r2SCAN predicts that Na2IrO4 in C2/m has a magnetic moment per atom of 0.1 μ_B/atom.
r2SCAN predicts that a neutral vacancy on the zinc sublattice (VZn) (site 3 of 4) in Mg3Zn4S7 in Cm (relative to the pure elements, supercell of 42 atoms) has an energy of formation of 4.9 eV.